DFT results

[rev-vdW-DF2] CCHCH₂CHC(a) → CCHCHCHC(a) + H(a) on the Pt(111) facet (remark: not checked against measurements): reaction energy (each species adsorbed separately) = 0.12 eV
[RPBE//r2SCAN+rVV10] amine-functionalized monoclinic HfO₂(001) with 3.8 NH₂/nm² and 3.8 OH/nm², both in bridging sites, after HF adsorption at 7.6 molecules/nm², reaction HF(g) → HF(surface, split or whole), cell area 1.05 nm² (remark: not checked against measurements; a rebuilt layer, which a real surface needn't reach; the starting surface has a lower form): mean reaction energy (from zero up to this coverage) = -1.29 eV, mean reaction energy (from 5.7 per nm² up to this coverage) = -0.97 eV
[LAK on r2SCAN geometries] amorphous In-Ga-Zn oxide (In:Ga:Zn = 4:1:1), O atom (bonded to 2 In and 1 Ga; 3.02 Å from the defect) at an O vacancy holding two H (charge 0; as two H on metals; the missing O was bonded to 3 In and 1 Zn; nearest metals In at 2.2 Å, Zn at 2.2 Å, In at 2.3 Å, In at 2.5 Å and Ga at 3.2 Å) (remark: such values missed their lab check; a learned potential made the glass): quadrupole coupling C_Q of ¹⁷O = 4.27 MHz
[r²SCAN] amorphous Ga-Zn-O with Ga:Zn = 2:1, O atom (bonded to 3 Ga and 1 Zn; 3.28 Å from the defect) at interstitial H (charge +1; as a hydroxyl; nearest metals Ga at 2.4 Å, Ga at 2.5 Å, Zn at 2.5 Å, Ga at 2.6 Å and Ga at 3.4 Å) (remark: not checked against measurements; a learned potential made the glass; includes a lasting rearrangement of the glass; without the cell's charged background, about 0.2 eV higher per unit of positive charge; with the core hole its sign may differ): initial-state O 1s binding-energy shift (relative to its element's mean in the defect-free film) = 0.12 eV, initial-state O 1s binding-energy shift (relative to the same atom without the defect) = 0.20 eV